Computed values

crystal	space group	method	volume [A^3/atom]
Al<sub>4</sub>V<sub>2</sub>O<sub>9</sub>	P-3c1, No. 165	r2SCAN+U	9.1